First-principles data

crystal, symmetry, functional, volume [Å³/atom]
tetragonal FeCo₂Sn₄, #139, BEEF-vdW, 18.1